Simulation summary

- AlPSiS (space group P3m1, No. 156): rVV10 calculated electronic band gap 1.0 eV
- 4H-GeC: HSEsol calculated electronic band gap 2.9 eV
- La2AgCu, (110) film, about 8 Å thick, with Au for the outermost Ag: DFT-r2SCAN calculated electronic band gap 0.0 eV
- Heusler HfPd2Sn (110) surface (space group Fm-3m, No. 225), 6.9 Å film: DFT-HSE06 calculated electronic band gap 0.0 eV
- VIrGa (space group P-62m), (10-10) surface, 6.2 Å film: DFT-HSE06 calculated electronic band gap 0.0 eV
- Y-Ru-Sn compound YRu4Sn6 (space group I-42m, No. 121), (001)-oriented surface, 9.8 Å film: DFT-r2SCAN calculated electronic band gap 0.0 eV
- YAgS2 (space group C2/m): DFT-r2SCAN calculated electronic band gap 2.4 eV
- Au4Ag3Cd2 (space group C2/m): DFT-HSE06 calculated electronic band gap 0.0 eV
- Hf3Zr2CN4 (110) surface (space group I4mm, No. 107), 6.8 Å film: DFT-HSE06 calculated electronic band gap 0.0 eV
- Zn4STe2Se (space group Pm, No. 6): PBEsol+SOC calculated electronic band gap 0.2 eV
- AgGaP2Se6 (space group P-31c, No. 163): SCAN calculated electronic band gap 0.9 eV [experimental value: AgGaP2Se6 (β, trigonal): band gap = 1.91 eV]
- tantalum niobium chromium nitride Ta2Nb2CrN5 (space group I4mm, No. 107): PBEsol+DMFT (remark: not the ground state) calculated electronic band gap 0.0 eV
- Sr-La-Rh compound Sr2LaRh (space group R3m, No. 160): DFT-r2SCAN calculated electronic band gap 0.0 eV
- scandium molybdenum oxide Sc2MoO6 (space group P42/mnm, No. 136), (001)-oriented surface, 4.6 Å film: DFT-HSE06 calculated electronic band gap 3.3 eV
- tungsten titanium vanadium carbide WTi2VC4 (space group C2/m, No. 12), (010)-oriented surface, 6.0 Å film: HSEsol calculated electronic band gap 0.0 eV
- Cs2MgBr2Cl2 (space group I4/mmm, No. 139): DFT-HSE06 calculated electronic band gap 5.4 eV